First-principles data

formula, space group, system, method, remark, "change in the relaxed work of separation per Mn atom (its segregation energy from the crystal to the new surface, negative if it embrittles) [eV]", relative change in the relaxed work of separation (from the pure crystal's) [%]
Ru, "P63/mmc, #194", "brittle cleavage along a (0001) sheet of Mn solutes occupying Ru lattice sites, 3.95 Mn per nm² or 1 per 4 primitive cells of the plane, neutral cell, cut between atomic planes 2.13 Å apart", RPBE on rescaled r2SCAN geometries, the same calculation in r2SCAN missed its lab check, -0.27, -3.5